DFT results

HgCu2SiTeS3 (Cm, #8) / r2SCAN meta-GGA / Vzz(Te): -37.3 ×10²¹ V/m² / ηQ(Te): 0.77
C3H3KO3 (P21/c, #14) / r²SCAN+rVV10 / Vzz(K): 1.92 ×10²¹ V/m² / ηQ(K): 0.92 / magnitude of the K quadrupole coupling constant: 2.80 MHz / maximum potassium nuclear quadrupole resonance (NQR) frequency: 1.59 MHz
LiTl2AgSe4 (lithium thallium silver selenide) (I-4, #82) / r²SCAN+rVV10 / Vzz(Li): 0.019 ×10²¹ V/m² / ηQ(Li): 0.00 / magnitude of the Li quadrupole coupling constant: 0.019 MHz / maximum lithium nuclear quadrupole resonance (NQR) frequency: 0.009 MHz / Vzz(Ag): 0.50 ×10²¹ V/m² / ηQ(Ag): 0.00
YbAsS (Pnma, #62) / r2SCAN meta-GGA / Vzz(As): -14.3 ×10²¹ V/m² / ηQ(As): 0.60 / magnitude of the As quadrupole coupling constant: 107 MHz / maximum arsenic nuclear quadrupole resonance (NQR) frequency: 56.8 MHz
RbNaAgAs (rubidium sodium silver arsenide) (P21/m, #11) / r²SCAN+rVV10 / Vzz(Rb): -2.85 ×10²¹ V/m² / ηQ(Rb): 0.59 / magnitude of the Rb quadrupole coupling constant: 9.20 MHz / maximum rubidium nuclear quadrupole resonance (NQR) frequency: 4.86 MHz / Vzz(Na): 0.72 ×10²¹ V/m² / ηQ(Na): 0.16
intermetallic CaIrPtAl2 (P4/nmm, #129) / r2SCAN meta-GGA / Vzz(Ca): -0.09 ×10²¹ V/m² / ηQ(Ca): 0.00 / magnitude of the Ca quadrupole coupling constant: 0.086 MHz / maximum calcium nuclear quadrupole resonance (NQR) frequency: 0.018 MHz
ZnTiN2 (zinc titanium nitride) (P3m1, #156) / r2SCAN meta-GGA / Vzz(Zn): -5.52 ×10²¹ V/m² / ηQ(Zn): 0.00 / magnitude of the Zn quadrupole coupling constant: 16.3 MHz / maximum zinc nuclear quadrupole resonance (NQR) frequency: 4.88 MHz / Vzz(Ti): 2.54 ×10²¹ V/m² / ηQ(Ti): 0.00
Cs2P2Se6 (Immm, #71) / r²SCAN+rVV10 / Vzz(Cs): 4.73 ×10²¹ V/m² / ηQ(Cs): 0.50 / magnitude of the Cs quadrupole coupling constant: 0.392 MHz / maximum cesium nuclear quadrupole resonance (NQR) frequency: 0.082 MHz / Vzz(P): -3.84 ×10²¹ V/m² / ηQ(P): 0.41
Y4Ni3Ag (Pmm2) / r2SCAN meta-GGA / Vzz(Ag): -8.67 ×10²¹ V/m² / ηQ(Ag): 0.88
Nb4FeGe (P4/mcc) / r2SCAN meta-GGA / Vzz(Nb): 4.15 ×10²¹ V/m² / ηQ(Nb): 0.50 / magnitude of the Nb quadrupole coupling constant: 32.1 MHz / maximum niobium nuclear quadrupole resonance (NQR) frequency: 5.24 MHz / Vzz(Fe): 2.12 ×10²¹ V/m² / ηQ(Fe): 0.20
C10H14Cl2MnN2O2 (P-1, #2) / r²SCAN+rVV10 / Vzz(Cl): 5.12 ×10²¹ V/m² / ηQ(Cl): 0.74 / magnitude of the Cl quadrupole coupling constant: 10.1 MHz / maximum chlorine nuclear quadrupole resonance (NQR) frequency: 5.50 MHz
ErMnGe (erbium manganese germanide) (Pnma, #62) / r2SCAN meta-GGA / Vzz(Mn): 1.85 ×10²¹ V/m² / ηQ(Mn): 0.48 / magnitude of the Mn quadrupole coupling constant: 14.7 MHz / maximum manganese nuclear quadrupole resonance (NQR) frequency: 4.24 MHz / Vzz(Ge): 4.87 ×10²¹ V/m² / ηQ(Ge): 0.27
intermetallic ZnGa2Al9 (P4/mmm, #123) / r2SCAN meta-GGA / Vzz(Zn): -0.25 ×10²¹ V/m² / ηQ(Zn): 0.00 / magnitude of the Zn quadrupole coupling constant: 0.724 MHz / maximum zinc nuclear quadrupole resonance (NQR) frequency: 0.217 MHz
CaSc2Te4 (calcium scandium telluride) (P2/m, #10) / r²SCAN+rVV10 / Vzz(Ca): -0.86 ×10²¹ V/m² / ηQ(Ca): 0.36 / magnitude of the Ca quadrupole coupling constant: 0.850 MHz / maximum calcium nuclear quadrupole resonance (NQR) frequency: 0.180 MHz
Bi2Ga2Al2O9 (Pbam) / r2SCAN meta-GGA / Vzz(Bi): -51.1 ×10²¹ V/m² / ηQ(Bi): 0.15 / magnitude of the Bi quadrupole coupling constant: 521 MHz / maximum bismuth nuclear quadrupole resonance (NQR) frequency: 86.7 MHz / Vzz(Ga): 3.87 ×10²¹ V/m² / ηQ(Ga): 0.47
YMg2Cr3S8 (yttrium magnesium chromium sulfide) (R-3m, #166) / r2SCAN meta-GGA / Vzz(Y): -4.32 ×10²¹ V/m² / ηQ(Y): 0.00 / Vzz(Mg): -0.24 ×10²¹ V/m² / ηQ(Mg): 0.00 / magnitude of the Mg quadrupole coupling constant: 1.14 MHz / maximum magnesium nuclear quadrupole resonance (NQR) frequency: 0.342 MHz
delafossite CuCoO2 (R-3m) / r²SCAN+U / Vzz(Cu): -7.90 ×10²¹ V/m² / ηQ(Cu): 0.00 / magnitude of the Cu quadrupole coupling constant: 42.0 MHz / maximum copper nuclear quadrupole resonance (NQR) frequency: 21.0 MHz / Vzz(Co): 0.30 ×10²¹ V/m² / ηQ(Co): 0.00
C13H14BrNO2S2 (P-1, #2) / r²SCAN+rVV10 / Vzz(N): -7.34 ×10²¹ V/m² / ηQ(N): 0.23 / magnitude of the N quadrupole coupling constant: 3.63 MHz / maximum nitrogen nuclear quadrupole resonance (NQR) frequency: 2.93 MHz / Vzz(Br): 75.3 ×10²¹ V/m² / ηQ(Br): 0.09
AgCu2TaS4 (silver copper tantalum sulfide) (I-42m, #121) / r2SCAN meta-GGA / Vzz(Ag): 4.13 ×10²¹ V/m² / ηQ(Ag): 0.00 / Vzz(Cu): -0.43 ×10²¹ V/m² / ηQ(Cu): 0.00 / magnitude of the Cu quadrupole coupling constant: 2.27 MHz / maximum copper nuclear quadrupole resonance (NQR) frequency: 1.13 MHz
double perovskite InNaCs2F6 / r2SCAN meta-GGA / Vzz(Cs): 0.00 ×10²¹ V/m² / Vzz(Na): 0.00 ×10²¹ V/m² / Vzz(In): 0.00 ×10²¹ V/m² / Vzz(F): 7.82 ×10²¹ V/m² / ηQ(F): 0.00
(NH4)2Ni(H2P2O7)2·2H2O (P-1, #2) / r²SCAN+U+rVV10 / Vzz(N): 0.38 ×10²¹ V/m² / ηQ(N): 0.82 / magnitude of the N quadrupole coupling constant: 0.187 MHz / maximum nitrogen nuclear quadrupole resonance (NQR) frequency: 0.178 MHz / Vzz(Ni): 2.87 ×10²¹ V/m² / ηQ(Ni): 0.86
ZrIn2Br4Cl2 (C2/m, #12) / r²SCAN+rVV10 / Vzz(Cl): 3.10 ×10²¹ V/m² / ηQ(Cl): 0.05 / magnitude of the Cl quadrupole coupling constant: 6.13 MHz / maximum chlorine nuclear quadrupole resonance (NQR) frequency: 3.07 MHz
intermetallic Mg2Ni2Al (Immm, #71) / r2SCAN meta-GGA / Vzz(Mg): -1.13 ×10²¹ V/m² / ηQ(Mg): 0.53 / magnitude of the Mg quadrupole coupling constant: 5.43 MHz / maximum magnesium nuclear quadrupole resonance (NQR) frequency: 1.55 MHz / Vzz(Ni): -3.55 ×10²¹ V/m² / ηQ(Ni): 0.61
CdThP2O8 (P-1, #2) / r2SCAN meta-GGA / Vzz(Cd): -6.82 ×10²¹ V/m² / ηQ(Cd): 0.85 / Vzz(Th): -12.5 ×10²¹ V/m² / ηQ(Th): 0.83 / magnitude of the Th quadrupole coupling constant: 943 MHz / maximum thorium nuclear quadrupole resonance (NQR) frequency: 257 MHz
CaNbGe (calcium niobium germanide) (P4/nmm, #129) / r2SCAN meta-GGA / Vzz(Ca): -1.34 ×10²¹ V/m² / ηQ(Ca): 0.00 / magnitude of the Ca quadrupole coupling constant: 1.32 MHz / maximum calcium nuclear quadrupole resonance (NQR) frequency: 0.284 MHz / Vzz(Nb): 1.07 ×10²¹ V/m² / ηQ(Nb): 0.00
La3Ge2Cl (Immm) / r2SCAN meta-GGA / Vzz(Ge): 1.63 ×10²¹ V/m² / ηQ(Ge): 0.09 / magnitude of the Ge quadrupole coupling constant: 7.72 MHz / maximum germanium nuclear quadrupole resonance (NQR) frequency: 1.29 MHz / Vzz(Cl): 0.75 ×10²¹ V/m² / ηQ(Cl): 0.33
intermetallic Pd13Al2 (P-1, #2) / r2SCAN meta-GGA / Vzz(Al): -0.65 ×10²¹ V/m² / ηQ(Al): 0.47 / magnitude of the Al quadrupole coupling constant: 2.31 MHz / maximum aluminum nuclear quadrupole resonance (NQR) frequency: 0.666 MHz
MgNi3Si6 (magnesium nickel silicide) (R-3m, #166) / r2SCAN meta-GGA / Vzz(Mg): -1.95 ×10²¹ V/m² / ηQ(Mg): 0.00 / magnitude of the Mg quadrupole coupling constant: 9.37 MHz / maximum magnesium nuclear quadrupole resonance (NQR) frequency: 2.81 MHz
V2MnAg2BaO8 (P-3, #147) / r²SCAN+U / Vzz(Mn): -1.37 ×10²¹ V/m² / ηQ(Mn): 0.00 / magnitude of the Mn quadrupole coupling constant: 11.0 MHz / maximum manganese nuclear quadrupole resonance (NQR) frequency: 3.29 MHz / Vzz(V): 0.186 ×10²¹ V/m² / ηQ(V): 0.00
intermetallic Hf6Fe5Cu (Immm, #71) / r2SCAN meta-GGA / Vzz(Cu): 0.37 ×10²¹ V/m² / ηQ(Cu): 0.92 / magnitude of the Cu quadrupole coupling constant: 1.97 MHz / maximum copper nuclear quadrupole resonance (NQR) frequency: 1.11 MHz
KBr·H2O (Pmma) / r²SCAN+rVV10 / Vzz(K): -2.14 ×10²¹ V/m² / ηQ(K): 0.22 / magnitude of the K quadrupole coupling constant: 3.13 MHz / maximum potassium nuclear quadrupole resonance (NQR) frequency: 1.57 MHz / Vzz(O): -14.2 ×10²¹ V/m² / ηQ(O): 0.82
Sc3Zr5N8 (scandium zirconium nitride) (R-3m, #166) / r2SCAN meta-GGA / Vzz(Sc): 0.18 ×10²¹ V/m² / ηQ(Sc): 0.80 / magnitude of the Sc quadrupole coupling constant: 0.975 MHz / maximum scandium nuclear quadrupole resonance (NQR) frequency: 0.195 MHz